Calculated properties

Crystal, Symmetry, Case, Method, Result
δ′-LiAl3, -, "(100) facet, LiAl-terminated, with 2 Al beneath", r2SCAN, workfunction 3.98 eV
w-BN, P63mc, C on N's site, HSE06, (0/1-) level relative to the valence band maximum 0.88 eV; (0/1-) level's depth below the conduction band minimum 5.65 eV
Y3WB7, Cmcm, "(010) surface, ending in 2 B over 2 Y and, on the other side, ending in 2 B over Y", r2SCAN, average surface energy 1.92 J m-2; average isotropic surface stress (positive = tensile) 2.9 N/m
ordered Mg0.8Cd0.2S, #119, "S-on-Cd antisite defect, in the growth that favours it most", r2SCAN with HSE06 band edges, E_form (E_F at midgap) 2.24 eV